DFT results

Within r2SCAN meta-GGA, a Zn dopant on a Cu site ($\mathrm{Zn_{Cu}}$) in copper vanadium selenide Cu$_{3}$VSe$_{4}$ (space group P-43m) (1 in 12) is found to have an energy of substitution of 0.02 eV.
Within r2SCAN meta-GGA, a neutral Cu monovacancy ($\mathrm{V_{Cu}}$) in Ti-Rh-Cu compound Ti$_{2}$Rh$_{9}$Cu (space group P4/mmm) (48-atom cell) is found to have an average nearest-neighbor outward relaxation at the defect site of -0.027 Å and a maximum atomic displacement in the host lattice of 0.038 Å.
Within OFR2, the Ru-Ir-Co compound Ru$_{3}$IrCo$_{3}$ (space group P3m1) is found to have a near-Fermi-level density of states (DOS, window half-width ≈ 0.4 eV) of 1.055 states/eV per atom, a spin polarisation of the electronic states near the Fermi level of -13.95 % and a maximum local spin moment of 1.772 μB.
Within rev-vdW-DF2, the (100) surface plane of lanthanum iridium tin antimonide LaIr$_{2}$SnSb (space group P4/nmm) (8.8 Å film) is found to have a vacuum work function of 4.19 eV.